ZrMn6GaGe5 (space group P-6m2) / vdW-DF-cx (remark: doubtful: it includes the strain energy of another functional's geometry) / formation energy from the elements: -0.3 eV/atom
In<sub>3</sub>AlN<sub>2</sub>P<sub>2</sub> (space group Cm) / optB88-vdW (remark: doubtful: it includes the strain energy of another functional's geometry) / formation energy from the elements: -0.2 eV/atom
CoCu<sub>4</sub>Al<sub>5</sub> (space group C2/m) / HSE06 / formation energy from the elements: -0.2 eV/atom
B1 yttrium monosulphide / PBEsol / formation energy from the elements: -2.2 eV/atom